First-principles data

[r2SCAN+rVV10] Pb₇S₄Se₃ (space group #12), Se-site As (site 2 of 2), 1 out of 9: ΔE_sub = 1.83 eV
[HSE06] thortveitite-type Sc2Ge2O7 (space group C2/m), Ag substituting for Ge, 1 in 6: ΔE_sub = 8.21 eV
[HSE06] HfO₈RuW₂ (space group #35), O-site Cl (site 1 of 4), 1 out of 16: ΔE_sub = 3.40 eV
[PET-OMat-S (machine-learned potential)] Ba2Cu4AsSb3 (space group C222), Cd substituting for Sb (4-fold site), 1 in 9: ΔE_sub = 0.43 eV